Zr6VGa2 (P-62m), (10-10) facet, 13.0 Å film / optB88-vdW / workfunction 3.9 eV
Pt2Au3Ag2 (C2/m), (0 0 1) facet, 17.0 Å film / HSE03 / workfunction 4.7 eV
Ir3B2 (Fdd2), (010) surface, 12.0 Å film / r²SCAN+SOC / workfunction 5.2 eV
SrLaCo (Cmcm), (0 0 1) facet, 5.9 Å film / HSE06 / workfunction 2.4 eV
Sc4RuPd3 (P4/mmm), (1 1 0) facet, 9.1 Å film / r²SCAN / workfunction 3.8 eV
Y5PtZn4 (P4/mmm), (1 1 0) facet, 10.0 Å film / r²SCAN+SOC / workfunction 3.5 eV
PtAg2Cu3 (Pmmm), (1 1 0) facet, 8.8 Å film / r²SCAN / workfunction 4.8 eV
HfTi2C (Cmmm), (1 0 0) facet, 4.6 Å film / mBEEF / workfunction 4.0 eV
Heusler TaCo2Al, (1 1 0) facet, 8.3 Å film / PBEsol / workfunction 4.7 eV
Mn2FeGa (Fm-3m), (1 1 0) facet, 8.2 Å film / SOGGA / workfunction 4.6 eV
IrAlO4 (Cmmm), (100) surface, 12.4 Å film / HSE06 / workfunction 7.9 eV
Fe2Ir3Zn (P4/mmm), (1 0 1) facet, 10.4 Å film / PBEsol / workfunction 4.7 eV